Simulation summary

## Zr3P(131) slab (Cmcm, #63)
r²SCAN results
work function: 3.44 eV